Calculated properties

Si-terminated IrSi(011) bearing a CH2CHCH2 adlayer (axes b < a < c) (slab area 1.57 × 10⁻¹⁴ cm² per cell) was studied in optB88-vdW//rev-vdW-DF2 (remark: not checked against measurements; at best metastable in rev-vdW-DF2; a forced packing, past saturation), where its mean formation energy per adsorbate (8.3 per nm², against CH4(g) and H2(g)) equals 3.25 eV.
The I1 stacking fault on (0001) in aluminium nitride (space group P63mc) (at a hole carrier density nh of 10×10^20 cm^-3) was studied in r2SCAN meta-GGA (remark: not checked against measurements), where its fault energy equals 107 mJ/m².
the gas-phase metathesis of SiH3N(CH3)2 with Al(C2H5)3 yielding SiH2(CH2CH3)(N(CH3)2) and AlH(C2H5)2 was studied in transition-state theory with Eckart tunneling on ωB97M-V//ωB97X-D3(BJ) (remark: not checked against measurements), where its log10 of the reaction probability per collision (100 °C, high-pressure limit) equals -14.2, its log10 of the reaction probability per collision (200 °C, high-pressure limit) equals -12.8, its log10 of the reaction probability per collision (300 °C, high-pressure limit) equals -11.8 and its log10 of the reaction probability per collision (400 °C, high-pressure limit) equals -11.1.
H adatom on Mo(110) already carrying 8.0 N atoms/nm² (slab area 1.12 × 10⁻¹⁴ cm² per cell) was studied in RPBE//rev-vdW-DF2 (remark: the same calculation in rev-vdW-DF2 missed its lab check on clean surfaces), where its formation energy (against H2(g)) equals -0.15 eV and its change in adsorption energy from the clean surface (positive if weaker) equals 0.43 eV.
the reaction Ru(chd)* + O* → Ru(cyclo[CH2CHCHCHCHCH])* + OH* on Ru(10-11) (chd: 1,3-cyclohexadiene) was studied in rev-vdW-DF2 (remark: this method missed its lab check), where its activation barrier from the separately adsorbed reactants equals 1.22 eV.
An O atom (bonded to 1 H at 0.96 Å and 2 Hf at 2.05 to 2.25 Å; bonded to the added H; 0.3 Å into the monoclinic HfO2 from the interface) at an O vacancy with added 2 H (charge +2; 0.1 Å into the monoclinic HfO2 from the interface) in a stack of monoclinic HfO2(001) on amorphous SiO2 was studied in HSE06 ΔSCF (remark: atoms' shifts narrowly missed their lab check; one small model of the interface), where its core-level O 1s binding-energy shift (relative to the same atom without the defect) equals 3.16 eV.
CH2CCH2 adsorbed on Al-terminated θ-CuAl2(001) was studied in detailed balance with unit sticking on RPBE//rev-vdW-DF2 (remark: the same calculation in rev-vdW-DF2 missed its lab check on binding energies), where its log10 of the desorption rate constant in s⁻¹ (200 °C) equals 3.2, its log10 of the desorption rate constant in s⁻¹ (300 °C) equals 5.7 and its log10 of the desorption rate constant in s⁻¹ (400 °C) equals 7.5.
Within r²SCAN+rVV10, single Nb atom on freestanding monolayer 1H-MoS2 with one Mo and its six coordinating S atoms removed (transition-state structure for through-plane migration across the sheet) is found to have a deformation energy of the sheet of 1.19 eV.
Within r2SCAN meta-GGA, an O atom (bonded to 2 Ga and 1 Zn at 1.79 to 2.00 Å) in amorphous In-Ga-Zn-O (In:Ga:Zn = 2:1:1) (quenched sample no. 7, free of defects) (remark: such values missed their lab check; a learned potential made the glass) is found to have a quadrupole coupling C_Q of ¹⁷O of 3.70 MHz and a field-gradient asymmetry η of 0.88.
Within r²SCAN+rVV10//rev-vdW-DF2, the reaction Co(CO)3(NO)(g) + 3 H2O(g) → Co(s) + 3 CO2(g) + 3 H2(g) + NO(g) (remark: this method missed its lab check, putting depositions too far uphill) is found to have an electronic reaction energy of 1.38 eV, a reaction free energy with each gas at 1 bar (200 °C) of -0.59 eV, a reaction free energy with each gas at 1 bar (300 °C) of -0.89 eV and a reaction free energy with each gas at 1 bar (400 °C) of -1.19 eV.
Within r²SCAN+rVV10, a (111)-cut slab of r-phase (R3) HfO2 with 8 cationic layers and vacuum on both sides (indexing cell: 5.1 × 5.1 × 5.1 Å, surfaces: bare, face naming: by as-cut polarization) (remark: this method missed its lab check; the film left that phase as it relaxed, and what it became depends on the search) is found to have a change from the bulk in the spacing between cation layers 7 and 8 (counted from the polarization's positive face) of -1.3 %.
A surface N atom (bonded to 2 Si; 0.2 Å below the surface's top heavy atom; one of 9 alike) of bare β-Si3N4(0001) was studied in r²SCAN+rVV10 (remark: the surface is metastable, as it has a lower form), where its shortest bond length N-Si equals 1.60 Å and its longest bond length N-Si equals 1.68 Å.
Within scalar-relativistic ωB97M-V, a pair of neutral He and Co atoms in vacuum (lowest state found, head-on (180° c.m. scattering), c.m. energies) (remark: not checked against measurements) is found to have a distance of closest approach (at 1000 eV) of 0.2203 Å and a distance of closest approach (at 3000 eV) of 0.1198 Å.
Within HSE06-D3(BJ)//r²SCAN+rVV10, the reaction Si3H8(g) → SiH(SiH3)2* + H* (dissociative adsorption) at neighbouring atoms of two dimers in one row (bare Ge and bare Ge) on 2×1 reconstruction of the clean Si(001) surface (slab model with a 2.36 nm² lateral cell) (remark: r2SCAN+rVV10 missed its lab check on barriers; a state with two lone dangling bonds may have a lower, spin-polarized form) is found to have an activation barrier (from the adsorbed state) of 0.61 eV, a transition-state energy (relative to the separated reactants) of -0.36 eV, a reverse barrier of 1.76 eV and an overall barrier (largest rise from any state to a later one) of 0.61 eV.
Within RPBE, the Al-terminated θ-CuAl2(110) / 3 atomic planes of Ta-terminated rock-salt TaN(111) / Al-terminated θ-CuAl2(110) junction (films in order from the bottom, supercell of 3/7/3 surface cells, strained ≤ 2.1% to match, close-packed rows of each film at 17° then 17° to those of the film below) (remark: the same calculation in r2SCAN missed its lab check; an idealized interface; a layer is distorted or partly rebuilt) is found to have a work of adhesion (between the TaN and the upper CuAl2) of 2.68 J/m².
AlMe3 adsorbed on a free monolayer of h-BN (non-dissociative adsorption, θ = 0.74 nm⁻²) was studied in r²SCAN+rVV10 (remark: not checked against measurements), where its adsorption energy (against half a free Al2Me6 molecule) equals -0.03 eV.
O2_ad → 2 O_ad on Ir(111) with a preadsorbed O layer of 9.7 atoms nm⁻² (slab area 1.03 × 10⁻¹⁴ cm² per cell) was studied in r²SCAN+rVV10//rev-vdW-DF2 (remark: the same calculation in rev-vdW-DF2 missed its lab check on clean surfaces' barriers; the barrier may be too high, as the path starts above the reactants' lowest state; the layer rearranges into a higher form than its reference, and a lower one may exist; the search may have missed a lower arrangement of the layer; any barrier to entering the layer is left out), where its energy of the transition state relative to the gas-phase reactant equals -0.10 eV.
Within GGA-PBEsol, the [011] step on the (100) surface of titanium(III) nitride (space group Fm-3m) (one-layer step without reconstruction, taken from a (7 -1 1) vicinal with 10.4 Å terraces, most stable PBEsol edge at the centre of the chemical potential window, lowest coordination at N (CN 3), 0.5 more N per period along the step than bulk and terraces account for, reported for the N atom of CN 3, counting neighbours out to 2.53 Å) is found to have an outward displacement from the bulk site (normal to the vicinal surface) of -0.12 Å and a mean change in its bond lengths from the bulk of -8.4 %.
Within harmonic transition-state theory on RPBE//rev-vdW-DF2, the surface reaction SiH2I2* → SiHI2* + H* on the Si-terminated MnP-type RhSi(011) surface (axes b < a < c) (remark: it probably has a faster way to split; the saddle is mainly another motion than the bond's breaking; the reactant is unbound in this method, so this means little) is found to have a log10 of the forward rate constant in s⁻¹ (200 °C) of 13.0, a log10 of the forward rate constant in s⁻¹ (300 °C) of 12.9 and a log10 of the forward rate constant in s⁻¹ (400 °C) of 12.9.
Within LAK on r²SCAN geometries, an O atom (bonded to 3 In; 2.97 Å from the defect) at an O vacancy (charge +2; the missing O was bonded to 3 In and 1 Zn; nearest metals In at 2.3 Å, In at 2.3 Å, Zn at 2.6 Å, In at 2.6 Å and In at 3.7 Å) in amorphous In-Ga-Zn-O (In:Ga:Zn = 5:1:3) (remark: such values missed their lab check; a learned potential made the glass) is found to have a quadrupole coupling C_Q of ¹⁷O of 4.83 MHz.
Within PBEsol ΔSCF on r²SCAN+rVV10 geometries, a Cl atom (in Cl2W; bonded to W) of reacted WCl5 (split into Cl2W (on Co and Si), 2 × Cl (on Si) and Cl (on Co and Si)) on clean Si-Co-Si trilayer-terminated CoSi2(111) (at a coverage of 0.91/nm²) (remark: not checked against measurements; other products may be lower) is found to have a core-level Cl 2p3/2 binding-energy shift (relative to Cl bonded to H in gaseous HCl, after adding the adsorbate-free surface's work function) of -4.10 eV.
Within vdW-DF2, Pt(111) with adsorbed Si2H6 and no other surface species or termination layer (coverage 0.94 per nm², reacted: split into 2 × SiH (on Pt) and 4 × H (on Pt), 4 Si-H and 1 Si-Si bonds opened) (remark: the same calculation in r2SCAN+rVV10 missed its lab check) is found to have a reactive adsorption energy from the gas (negative if exothermic) of -3.49 eV.
Within scalar-relativistic r²SCAN, a pair of neutral Li and I atoms in vacuum (lowest state found, head-on (180° c.m. scattering), c.m. energies) (remark: not checked against measurements) is found to have a distance of closest approach (at 1 eV) of 1.632 Å, a distance of closest approach (at 3 eV) of 1.543 Å, a distance of closest approach (at 10 eV) of 1.345 Å, a distance of closest approach (at 30 eV) of 1.069 Å, a distance of closest approach (at 100 eV) of 0.773 Å and a distance of closest approach (at 300 eV) of 0.547 Å.
A substitutional Ru atom in cubic diamond (carbon) (total magnetization (μB): 1 for q = +1, 0 for q = 0) was studied in HISS (remark: such barriers missed their lab check, and real ones can be far lower), where its Marcus capture barrier (hole capture at charge 0) equals 0.66 eV.
tetragonal (P42/nmc) ZrO2 with La on 12.5% of the cation sites and compensating vacancies on 3.12% of the O sites, with the dopants clustered on neighbouring sites (stress-free, Zr28La4O62 cell) was studied in DFT-LDA (remark: not checked against measurements; the tetragonal cell is distorted, and is tetragonal only on average), where its shortest edge of the pseudocubic cell equals 5.099 Å, its middle edge of the pseudocubic cell equals 5.110 Å and its longest edge of the pseudocubic cell equals 5.150 Å.
Within r2SCAN meta-GGA, an In atom (with a share of the trapped electrons; neighbours O at 2.14, 2.32, 2.46 and 2.47 Å; nearest metal Zn at 3.04 Å; 2.65 Å from the defect) at interstitial H (charge -1; as a hydroxyl; nearest metals Zn at 2.3 Å, Zn at 2.5 Å, Zn at 2.6 Å, In at 2.7 Å and Ga at 3.3 Å) in amorphous form of InGaZnO4 (remark: not checked against measurements; a learned potential made the glass; it may ionize in a larger cell; metals trap two of the electrons, and in HSE06 such forms are almost never as stable as charge +1; without the cell's charged background, about 0.2 eV higher per unit of positive charge; with the core hole its sign may differ) is found to have an initial-state In 1s binding-energy shift (relative to its element's mean in the defect-free film) of -0.02 eV and an initial-state In 1s binding-energy shift (relative to the same atom without the defect) of -0.41 eV.
Within transition-state theory on r²SCAN+rVV10, the reaction HfCl4 → HfCl3* + Cl* at a full inhibitor layer of pentanenitrile (bound by BuCN → C5H8N* + ½ H2; 2.7 per nm²) on clean W(110) surface (1.48 nm² supercell, gas pressure 10 Pa) (remark: not checked against measurements; from a constrained structure, not a true saddle; the top may be a constrained point on the way into the layer; with estimated vibrations) is found to have a Arrhenius activation energy of the reaction from the adsorbed state (250 °C) of 0.27 eV, a log10 of the prefactor of the reaction from the adsorbed state in s⁻¹ (250 °C) of 12.1, a log10 of the rate constant of the reaction from the adsorbed state in s⁻¹ (250 °C) of 9.4, a log10 of the reverse rate constant in s⁻¹ (250 °C) of 5.5 and a log10 of the forward rate per site in s⁻¹, ignoring the reverse reaction (250 °C) of 1.1.
lanthanum ditelluride (space group Pma2) (at the r2SCAN equilibrium geometry, lattice constants ordered b < a < c) was studied in r²SCAN+SOC + Boltzmann transport with a constant relaxation time (remark: the same calculation in r2SCAN missed its lab check on Hall coefficients for a constant mean free path; without dispersion, so weakly bound layers or chains may lie too far apart; its Fermi surface is small, so slight doping could change this greatly; so anisotropic that a polycrystal's value can lie far from the mean), where its ordinary weak-field Hall coefficient at 295 K (negative if electron-like) (field along a) equals -567 ×10⁻¹⁰ m³/C, its ordinary weak-field Hall coefficient at 295 K (negative if electron-like) (field along b) equals -290 ×10⁻¹⁰ m³/C, its ordinary weak-field Hall coefficient at 295 K (negative if electron-like) (field along c) equals 24.7 ×10⁻¹⁰ m³/C and its ordinary weak-field Hall coefficient at 295 K (negative if electron-like) (averaged over directions) equals -278 ×10⁻¹⁰ m³/C.
Within r²SCAN+rVV10//rev-vdW-DF2, the reaction BHOC(CF3)(CHC(CF3)(O))* → BOC(CF3)(CHC(CF3)(O))* + H* on Rh(211) (remark: the same calculation in rev-vdW-DF2 missed its lab check; the slab's lower magnetic state isn't used) is found to have an activation barrier from the adsorbed reactant of 0.09 eV.
Within r2SCAN meta-GGA, vacancy-assisted Al migration in molybdenum monocarbide (space group P-6m2) (C-site substitutional–vacancy pair, vacancy also on the C site) is found to have a Bader charge of Al (at the transition state) of 1.73 e, a magnetic moment of Al (at the transition state) of 0.0 μB, a relaxation volume (at the transition state) of 12.8 Å³, a shortest Al-Mo distance (at the transition state) of 2.33 Å and a shortest Al-C distance (at the transition state) of 2.83 Å.
Within r²SCAN with semicore states, an O atom (bonded to 2 In and 2 Ga at 1.91 to 2.19 Å) in amorphous In-Ga-Zn-O (In:Ga:Zn = 3:1:1) (quenched sample no. 1, free of defects) (remark: such values missed their lab check; a learned potential made the glass) is found to have a quadrupole coupling C_Q of ¹⁷O of -2.25 MHz.
Within GGA-PBEsol, the (110) 180° domain wall in tetragonal BaTiO3 (out-of-plane-polarized, biaxial in-plane strain ε∥ = -0.5%) (remark: not checked against measurements) is found to have a wall energy of 13.2 mJ/m², a barrier for the whole wall to move one step of 22.6 mJ/m² and a change in polarization across the wall of 74.4 μC/cm².